Relaxed structures from a DFT study of the aqueous cleavage of the Si-O bond of Si(CH3)F2-OSiH3 (a cluster model of a low-k organosilicate) by HF2⁻; 3 further explicit waters

They can include metastable forms and fragments. Learned potentials proposed many of the starting structures.

The reactants' complex (1 C, 4 F, 13 H, 4 O and 2 Si atoms, charge -1, singlet), relaxed in B3LYP-D4 in a continuum of water:
24
pbc="F F F"
C 0.028 -2.316 0.598
Si 1.233 -1.028 1.069
F 0.51 0.3 1.621
F 2.068 -1.527 2.359
O 2.336 -0.619 -0.023
Si 2.829 -0.247 -1.556
F -0.1 0.382 -1.488
F -2.238 -0.411 -1.404
O -2.919 -0.131 1.167
O -2.076 2.538 1.53
O 0.029 2.767 -0.331
H -0.651 -2.525 1.44
H 0.56 -3.245 0.339
H -0.568 -1.996 -0.267
H 2.148 -1.106 -2.548
H 4.285 -0.525 -1.596
H 2.607 1.186 -1.837
H -1.18 -0.025 -1.454
H -2.359 -0.744 1.665
H -2.683 -0.287 0.221
H -2.365 1.604 1.428
H -1.347 2.642 0.88
H -0.155 3.419 -1.023
H 0.004 1.892 -0.791

The products' complex (1 C, 4 F, 13 H, 4 O and 2 Si atoms, charge -1, singlet), relaxed in B3LYP-D4 in a continuum of water:
24
pbc="F F F"
C -1.488 0.033 1.226
Si -1.489 -1.771 0.768
F -2.906 -1.701 -0.182
F -0.026 -2.061 1.67
O 0.841 1.386 -1.523
Si -0.658 1.724 -2.136
F -0.679 -2.331 -0.569
F -2.214 -2.906 1.716
O 1.822 1.946 0.997
O 2.37 -0.78 1.256
O 1.738 -1.101 -1.407
H -2.342 0.586 0.814
H -1.493 0.136 2.323
H -0.557 0.501 0.871
H -1.225 2.838 -1.34
H -0.563 2.148 -3.557
H -1.54 0.535 -2.051
H 1.414 1.846 0.104
H 1.175 0.438 -1.551
H 1.092 2.222 1.573
H 2.179 0.187 1.271
H 1.526 -1.208 1.507
H 2.093 -1.034 -0.484
H 0.931 -1.635 -1.295

An intermediate (1 C, 4 F, 13 H, 4 O and 2 Si atoms, charge -1, singlet), relaxed in B3LYP-D4 in a continuum of water:
24
pbc="F F F"
C -0.586 2.544 -0.941
Si -0.415 0.769 -1.477
F -1.533 0.059 -2.458
F -1.43 0.241 -0.119
O 0.809 -0.221 -0.88
Si 2.188 -0.782 -1.617
F 0.379 -2.789 2.271
F 0.53 1.117 -2.879
O 1.024 -0.517 1.856
O -1.117 1.052 2.461
O -1.79 -2.448 0.472
H -0.193 2.657 0.083
H -1.651 2.827 -0.905
H -0.056 3.246 -1.599
H 3.147 0.312 -1.895
H 1.872 -1.51 -2.867
H 2.802 -1.722 -0.648
H 0.936 -0.396 0.878
H 0.309 0.06 2.23
H 0.673 -1.808 2.108
H -1.404 0.847 1.546
H -1.771 0.621 3.033
H -1.071 -2.654 1.098
H -1.652 -1.505 0.251

An intermediate (1 C, 4 F, 13 H, 4 O and 2 Si atoms, charge -1, singlet), relaxed in B3LYP-D4 in a continuum of water:
24
pbc="F F F"
C -1.175 1.354 0.263
Si -0.981 0.193 1.693
F -1.121 -1.427 1.469
F -0.446 0.722 3.157
O 0.858 -0.047 1.303
Si 2.17 0.542 2.157
F -2.573 0.263 2.252
F 1.345 -1.102 -0.741
O -1.602 -0.598 -3.216
O 0.925 0.624 -2.775
O -0.9 -2.522 -1.262
H -0.47 2.194 0.367
H -2.196 1.752 0.178
H -0.919 0.834 -0.672
H 2.033 2.001 2.364
H 2.307 -0.148 3.459
H 3.359 0.264 1.318
H 1.095 -0.573 0.296
H -0.766 -0.089 -3.142
H -1.484 -1.307 -2.547
H 0.816 1.502 -2.379
H 1.128 0.032 -2.013
H -1.369 -2.389 -0.423
H -0.036 -2.076 -1.105
